Calculated properties

β-silicon carbide, Mg replacing Si (Mg_Si), 3C polytype, charge +1, spin 3/2, about Td symmetry, nucleus: Si with 4 C at 1.88 Å, 4.61 Å from the atom with the most spin, mean of 12 alike by HSE -> spin density integrated over the atom's Voronoi cell 0.005 electrons, integrated p spin density inside the atomic PAW sphere 0.003 electrons, d-projected spin magnetization within the atom's PAW sphere 0.001 electrons
monoclinic hafnium oxide (P2₁/c), Cu–Sc defect pair (Cuᵢ–Sc_Hf), charge +1, spin 1/2, about C1 symmetry, nucleus: Hf with 7 O at 2.05 to 2.22 Å and 1 Cu at 2.59 Å, 2.59 Å from the atom with the most spin by r2SCAN on HSE06 geometries -> spin density integrated over the atom's Voronoi cell -0.006 electrons